[harmonic transition-state theory on optB88-vdW//rev-vdW-DF2] reaction Rh(EtCp)(cod)* → Rh(cyclo[CCH2CH2CHCHCH2CH2CH])(EtCp)* + H* on Rh(211) precovered with 7.9 O per nm², 1.78 nm² cell, cod: 1,5-cyclooctadiene (remark: the same calculation in rev-vdW-DF2 missed its lab check on clean surfaces' barriers; the layer rearranges into a higher form than its reference, and a lower one may exist; may be too fast, as any rise to the separated fragments isn't counted): log10 k_f(200 °C) in s⁻¹ = 3.1, log10 k_f(300 °C) in s⁻¹ = 4.7, log10 k_f(400 °C) in s⁻¹ = 5.8, log₁₀ of the reaction probability per gas-surface collision at 300 °C, without blocking by the layer = 0.0
[harmonic transition-state theory on rev-vdW-DF2] dissociation of adsorbed Al(CH3CH(CH2)CH3)2(Cp) into adsorbed Al(CH3CH(CH2)CH3)2 and adsorbed Cp on Al/Rh-terminated RhAl(110) (remark: this method missed its lab check on barriers; an adsorbate's ring lies on the surface, and has nearly left its metal; no saddle was found on the path): log10 k_f(200 °C) in s⁻¹ = 12.9, log10 k_f(300 °C) in s⁻¹ = 13.0, log10 k_f(400 °C) in s⁻¹ = 13.0
[harmonic transition-state theory on r²SCAN+rVV10//rev-vdW-DF2] surface reaction CH2OH* → HCHO* + H* over η2-CuAl(001) (Al/Cu termination, b < c < a setting) (remark: the same calculation in rev-vdW-DF2 missed its lab check on barriers): log10 k_f(200 °C) in s⁻¹ = 6.6, log10 k_f(300 °C) in s⁻¹ = 7.7, log10 k_f(400 °C) in s⁻¹ = 8.5, log10(k_rev/s⁻¹) at 300 °C, per site at unit coverages = 4.1
[harmonic transition-state theory on RPBE//rev-vdW-DF2] bond-breaking step that turns adsorbed Al(CH3)Cl into adsorbed Al(CH3) plus chlorine adatom on Al/Ru-terminated RuAl(110): log10 k_f(200 °C) in s⁻¹ = 11.1, log10 k_f(300 °C) in s⁻¹ = 11.3, log10 k_f(400 °C) in s⁻¹ = 11.5, log10(k_rev/s⁻¹) at 300 °C, per site at unit coverages = 11.5
[harmonic transition-state theory on rev-vdW-DF2] Al(dmap)Cl2(ads) → AlCl2(ads) + dmap(ads) on Al-terminated Ni2Al3(10-11), dmap: 1-dimethylamino-2-propoxide (remark: this method missed its lab check on barriers; DFT didn't follow the whole path): log10 k_f(200 °C) in s⁻¹ = 1.6, log10 k_f(300 °C) in s⁻¹ = 3.7, log10 k_f(400 °C) in s⁻¹ = 5.2, log10(k_rev/s⁻¹) at 300 °C, per site at unit coverages = 3.9, log10 of the reaction probability per gas-surface collision at 300 °C = 0.0
[harmonic transition-state theory on RPBE//rev-vdW-DF2] elementary step Co(CH2CHCH2)(CO)3* → Co(CH2CHCH)(CO)3* + H* on the Si termination of CoSi2(111) at 6.1 nm⁻² I precoverage, supercell area of 1.49 nm² (remark: the barrier may be far too high, as the path may not begin at the reactant's lowest pose; the layer rearranges into a higher form than its reference, and a lower one may exist; the search may have missed a lower arrangement of the layer; may be too fast, as any rise to the separated fragments isn't counted; the reactant is unbound in this method, so this means little): log10 k_f(200 °C) in s⁻¹ = -15.9, log10 k_f(300 °C) in s⁻¹ = -10.9, log10 k_f(400 °C) in s⁻¹ = -7.5
[harmonic transition-state theory on r²SCAN+rVV10//rev-vdW-DF2] transfer of one chlorine atom from Si2Cl6* to the surface, leaving SiCl2SiCl3*, on CoSi(100) (Co/Si-terminated, 3.4 preadsorbed PF3/nm²), supercell area of 1.17 nm² (remark: the same calculation in rev-vdW-DF2 missed its lab check on clean surfaces' barriers; the slab's lower magnetic state isn't used; may be too fast, as any rise to the separated fragments isn't counted): log10 k_f(200 °C) in s⁻¹ = 11.0, log10 k_f(300 °C) in s⁻¹ = 11.3, log10 k_f(400 °C) in s⁻¹ = 11.5, log₁₀ of the reaction probability per gas-surface collision at 300 °C, without blocking by the layer = 0.0
[harmonic transition-state theory on optB88-vdW//rev-vdW-DF2] elementary step CH3CH2I* → CH3CHI* + H* on Cl-covered Ru(0001) with 5.9 preadsorbed Cl atoms per nm², supercell area of 1.02 nm² (remark: the same calculation in rev-vdW-DF2 missed its lab check on clean surfaces' barriers; the barrier may be too high, as the path starts above the reactants' lowest state): log10 k_f(200 °C) in s⁻¹ = 2.6, log10 k_f(300 °C) in s⁻¹ = 4.3, log10 k_f(400 °C) in s⁻¹ = 5.5, log10(k_rev/s⁻¹) at 300 °C, per site at unit coverages = 7.6
[harmonic transition-state theory on optB88-vdW//rev-vdW-DF2] the reaction CH3OH* → CH3O* + H* on Mo(110) precovered with 5.3 Cl per nm², 1.12 nm² cell (remark: the same calculation in rev-vdW-DF2 missed its lab check on clean surfaces' barriers; the layer rearranges into a higher form than its reference, and a lower one may exist): log10 k_f(200 °C) in s⁻¹ = 9.1, log10 k_f(300 °C) in s⁻¹ = 9.8, log10 k_f(400 °C) in s⁻¹ = 10.3, log10(k_rev/s⁻¹) at 300 °C, per site at unit coverages = -0.3
[harmonic transition-state theory on optB88-vdW//rev-vdW-DF2] reaction AlH3(N(CH3)3)* → AlH3* + N(CH3)3* on Al/Sc-terminated Al3Sc(111) precovered with 2.5 (MeCp) per nm², supercell area of 2.03 nm² (remark: the same calculation in rev-vdW-DF2 missed its lab check on clean surfaces' barriers; the surface itself rearranges; the layer rearranges into a higher form than its reference, and a lower one may exist; it may split as it lands; may include a further rebuilding of the surface; may be too fast, as any rise to the separated fragments isn't counted): log10 k_f(200 °C) in s⁻¹ = 7.0, log10 k_f(300 °C) in s⁻¹ = 7.9, log10 k_f(400 °C) in s⁻¹ = 8.6
[harmonic transition-state theory on RPBE//rev-vdW-DF2] the reaction AlI2* → AlI* + I* on Al/Cu-terminated θ-CuAl2(101): log10 k_f(200 °C) in s⁻¹ = 9.4, log10 k_f(300 °C) in s⁻¹ = 9.9, log10 k_f(400 °C) in s⁻¹ = 10.3, log10(k_rev/s⁻¹) at 300 °C, per site at unit coverages = 7.1
[harmonic transition-state theory on optB88-vdW//rev-vdW-DF2] dissociation of adsorbed Ir(cyclo[C(CHCH3)CHCHCHCH]) into Ir* and cyclo[C(CHCH3)CHCHCHCH]* on Ir(211) (remark: the same calculation in rev-vdW-DF2 missed its lab check on barriers; an adsorbate's ring lies on the surface, and has nearly left its metal; the saddle has no imaginary mode on a rigid slab): log10 k_f(200 °C) in s⁻¹ = 3.0, log10 k_f(300 °C) in s⁻¹ = 4.7, log10 k_f(400 °C) in s⁻¹ = 5.9
[harmonic transition-state theory on RPBE//rev-vdW-DF2] reaction MoI* + H* → Mo* + HI* on Mo/Si-terminated tetragonal MoSi2(110) (remark: no saddle, and the path may rise further): base-10 logarithm of the per-site forward rate constant in s⁻¹ at 200 °C and unit coverages = -5.5, base-10 logarithm of the per-site forward rate constant in s⁻¹ at 300 °C and unit coverages = -2.3, base-10 logarithm of the per-site forward rate constant in s⁻¹ at 400 °C and unit coverages = 0.0, log10(k_rev/s⁻¹) at 300 °C, per site at unit coverages = 12.6
[harmonic transition-state theory on rev-vdW-DF2] the reaction SiH3CH3* → SiH2CH3* + H* on Si-terminated TaSi2(10-12) precovered with 17.7 Ta per nm², 1.53 nm² cell (remark: this method missed its lab check on clean surfaces' barriers; it may split as it lands; the layer has a lower arrangement that the search missed; further bonds break past the saddle): log10 k_f(200 °C) in s⁻¹ = 10.0, log10 k_f(300 °C) in s⁻¹ = 10.6, log10 k_f(400 °C) in s⁻¹ = 10.9
[harmonic transition-state theory on rev-vdW-DF2] the reaction COOH* → CO2* + H* on Al-terminated NiAl(100) (remark: this method missed its lab check on barriers): log10 k_f(200 °C) in s⁻¹ = 6.3, log10 k_f(300 °C) in s⁻¹ = 7.4, log10 k_f(400 °C) in s⁻¹ = 8.2, log10(k_rev/s⁻¹) at 300 °C, per site at unit coverages = -2.5
[harmonic transition-state theory on r²SCAN+rVV10//rev-vdW-DF2] the reaction Ti(NH3)CpCl* → Ti(NH2)CpCl* + H* on N/Ti-terminated TiN(100) (remark: the same calculation in rev-vdW-DF2 missed its lab check on barriers): log10 k_f(200 °C) in s⁻¹ = 8.9, log10 k_f(300 °C) in s⁻¹ = 9.5, log10 k_f(400 °C) in s⁻¹ = 9.9, log10(k_rev/s⁻¹) at 300 °C, per site at unit coverages = 2.2
[harmonic transition-state theory on rev-vdW-DF2] surface reaction TiI4* + SiI3* → TiI3* + SiI4* on the Si-terminated C49-TiSi2(021) surface (axes a < c < b) (remark: this method missed its lab check on barriers; the surface itself rearranges; an adsorbate has partly split; close to its periodic image, so may depend on the cell's size; further bonds break past the saddle): base-10 logarithm of the per-site forward rate constant in s⁻¹ at 200 °C and unit coverages = 0.0, base-10 logarithm of the per-site forward rate constant in s⁻¹ at 300 °C and unit coverages = 2.5, base-10 logarithm of the per-site forward rate constant in s⁻¹ at 400 °C and unit coverages = 4.2
[harmonic transition-state theory on optB88-vdW//rev-vdW-DF2] the reaction SiHCl3* → SiCl3* + H* on Si-terminated Mo3Si(110) precovered with 8.9 C per nm², 1.35 nm² cell (remark: the same calculation in rev-vdW-DF2 missed its lab check on clean surfaces' barriers; the surface itself rearranges; may include a further rebuilding of the surface): log10 k_f(200 °C) in s⁻¹ = 6.2, log10 k_f(300 °C) in s⁻¹ = 7.2, log10 k_f(400 °C) in s⁻¹ = 8.0
[harmonic transition-state theory on optB88-vdW//rev-vdW-DF2] Hf(HF)NF3* dissociation into HfNF3* and HF* on the Hf/N-terminated HfN(100) surface (remark: the same calculation in rev-vdW-DF2 missed its lab check on barriers; freeing the products takes more than this barrier; a reactant or product has no intact minimum): log10 k_f(200 °C) in s⁻¹ = 7.9, log10 k_f(300 °C) in s⁻¹ = 8.8, log10 k_f(400 °C) in s⁻¹ = 9.4
[harmonic transition-state theory on RPBE//rev-vdW-DF2] formation of Co(TMEDA)Cl* and AlCl4* from Co(TMEDA)Cl2* and AlCl3* over Al/Co-terminated CoAl(110), tmeda: tetramethylethylenediamine (remark: may include the slab's own magnetism; the program warned about an electronic state; a lower minimum lies just before the saddle; only an estimate, as no saddle converged; further bonds break past the saddle): base-10 logarithm of the per-site forward rate constant in s⁻¹ at 200 °C and unit coverages = 1.3, base-10 logarithm of the per-site forward rate constant in s⁻¹ at 300 °C and unit coverages = 3.0, base-10 logarithm of the per-site forward rate constant in s⁻¹ at 400 °C and unit coverages = 4.1
[harmonic transition-state theory on optB88-vdW//rev-vdW-DF2] cleavage of SiHCl3* into SiHCl2* and Cl* on NiSi(111) with Ni/Si termination and 1.9 preadsorbed Cp per nm², supercell area of 1.54 nm² (remark: the same calculation in rev-vdW-DF2 missed its lab check on clean surfaces' barriers; the surface itself rearranges; the layer rearranges into a higher form than its reference, and a lower one may exist; a lower path, on which other bonds change too, may exist; the saddle is mainly another motion than the bond's breaking): log10 k_f(200 °C) in s⁻¹ = 0.4, log10 k_f(300 °C) in s⁻¹ = 2.4, log10 k_f(400 °C) in s⁻¹ = 3.8, log10(k_rev/s⁻¹) at 300 °C, per site at unit coverages = -10.7, log₁₀ of the reaction probability per gas-surface collision at 300 °C, without blocking by the layer = -7.9
[harmonic transition-state theory on rev-vdW-DF2] surface reaction Ni(CH2CHCH2)* ⟶ Ni* + CH2CHCH2* over Si-terminated NiSi2 (111) bearing 7.8 Si per nm² of precoverage, supercell area of 1.15 nm² (remark: this method missed its lab check on clean surfaces' barriers; the surface itself rearranges; the saddle has no imaginary mode on a rigid slab; DFT didn't follow the whole path): log10 k_f(200 °C) in s⁻¹ = 1.3, log10 k_f(300 °C) in s⁻¹ = 3.5, log10 k_f(400 °C) in s⁻¹ = 5.1, log10(k_rev/s⁻¹) at 300 °C, per site at unit coverages = 1.1
[harmonic transition-state theory on r²SCAN+rVV10//rev-vdW-DF2] the reaction Pt(CH3)2(cod)* → Pt(cyclo[CH2CH2CHCHCH2CHCHCH])(CH3)2* + H* on Pt(111), cod: 1,5-cyclooctadiene (remark: the same calculation in rev-vdW-DF2 missed its lab check on barriers; it probably has a faster way to split): log10 k_f(200 °C) in s⁻¹ = 9.7, log10 k_f(300 °C) in s⁻¹ = 10.4, log10 k_f(400 °C) in s⁻¹ = 11.0, log10 of the reaction probability per gas-surface collision at 300 °C = 0.0
[harmonic transition-state theory on optB88-vdW//rev-vdW-DF2] Mo(CO)3(a) → Mo(CO)2(a) + CO(a) at the Si-terminated Mo5Si3(110) surface (remark: the same calculation in rev-vdW-DF2 missed its lab check on barriers; the saddle has no imaginary mode on a rigid slab; the barrier may be too low, as DFT didn't follow the whole path): log10 k_f(200 °C) in s⁻¹ = -3.7, log10 k_f(300 °C) in s⁻¹ = -0.7, log10 k_f(400 °C) in s⁻¹ = 1.4, log10(k_rev/s⁻¹) at 300 °C, per site at unit coverages = -1.5